Simulation summary

PBEsol predicts that the (001) surface of Fe2Al3 (space group I4/mmm) (7.1 Å film) has a nearest-neighbor distance averaged over all atoms of 2.408 Å, a geometric slab thickness excluding atomic radii of 5.305 Å and a minimum interatomic distance of 2.378 Å.

PBEsol gives FeRuLa2Si4(010) (space group Amm2) (8.4 Å film) a nearest-neighbor distance averaged over all atoms of 2.499 Å, a geometric slab thickness excluding atomic radii of 6.637 Å and a minimum interatomic distance of 2.273 Å.

r²SCAN gives the (110) surface of V3Al (space group Fm-3m) (6.4 Å film) a nearest-neighbor distance averaged over all atoms of 2.540 Å, a geometric slab thickness excluding atomic radii of 4.362 Å and a minimum interatomic distance of 2.489 Å.

HSE06 predicts that Cd3BeS2Te2(11-20) (space group R3m) (4.2 Å film) has a nearest-neighbor distance averaged over all atoms of 2.374 Å, a geometric slab thickness excluding atomic radii of 3.212 Å and a minimum interatomic distance of 1.995 Å.

r²SCAN predicts that La5NS4(11-20) (space group R-3m) (6.0 Å film) has a nearest-neighbor distance averaged over all atoms of 2.749 Å, a geometric slab thickness excluding atomic radii of 4.259 Å and a minimum interatomic distance of 2.398 Å.

r²SCAN predicts that Mo2Ge3(100) (space group C2/m) (11.1 Å film) has a nearest-neighbor distance averaged over all atoms of 2.564 Å, a geometric slab thickness excluding atomic radii of 9.710 Å and a minimum interatomic distance of 2.428 Å.

PBEsol predicts that a (101)-cut slab of CoCaSb2 (about 8 Å thick (on the ordered crystal's own axes), with Sn for the outermost Sb) has a nearest-neighbor distance averaged over all atoms of 2.708 Å, a thickness between the outermost atoms of 6.395 Å and a distance from a substituted site to the nearest host atom in the film of 2.451 Å.

r²SCAN predicts that Ti3HfAs2P2(11-20) (space group P3m1) (7.1 Å film) has a nearest-neighbor distance averaged over all atoms of 2.426 Å, a geometric slab thickness excluding atomic radii of 5.825 Å and a minimum interatomic distance of 2.344 Å.

r²SCAN predicts that PtCsF6(11-20) (space group R-3m) (8.0 Å film) has a nearest-neighbor distance averaged over all atoms of 2.042 Å, a geometric slab thickness excluding atomic radii of 6.614 Å and a minimum interatomic distance of 1.888 Å.

r²SCAN predicts that the (010) surface of Mg2Ag3In (space group Cmmm) (13.9 Å film) has a nearest-neighbor distance averaged over all atoms of 2.839 Å, a geometric slab thickness excluding atomic radii of 11.98 Å and a minimum interatomic distance of 2.788 Å.

HSE06+D3 predicts that a 2D sheet of TaNaBr6 (space group C2/m) (2 layers) has a nearest-neighbor distance averaged over all atoms of 2.558 Å, a thickness between the outermost atoms of 9.439 Å and an average interlayer spacing of 5.822 Å.

PBEsol gives a (001)-cut slab of Al2CoY (about 14 Å thick, with Ge for the outermost Al) a nearest-neighbor distance averaged over all atoms of 2.475 Å, a thickness between the outermost atoms of 12.62 Å and a distance from a substituted site to the nearest host atom in the film of 2.341 Å.

HSE06 gives BeCsCl3(110) (space group C2/m) (7.0 Å film) a nearest-neighbor distance averaged over all atoms of 2.287 Å, a geometric slab thickness excluding atomic radii of 5.397 Å and a minimum interatomic distance of 1.950 Å.

r²SCAN predicts that the (11-20) surface of MgLaAg2 (space group P63/mmc) (9.6 Å film) has a nearest-neighbor distance averaged over all atoms of 2.926 Å, a geometric slab thickness excluding atomic radii of 7.130 Å and a minimum interatomic distance of 2.836 Å.

r²SCAN gives the (110) surface of YRhPdZn (space group F-43m) (9.1 Å film) a nearest-neighbor distance averaged over all atoms of 2.664 Å, a geometric slab thickness excluding atomic radii of 7.702 Å and a minimum interatomic distance of 2.609 Å.

r²SCAN predicts that GeSiC(100) (space group I41md) (10.0 Å film) has a nearest-neighbor distance averaged over all atoms of 1.925 Å, a geometric slab thickness excluding atomic radii of 8.961 Å and a minimum interatomic distance of 1.802 Å.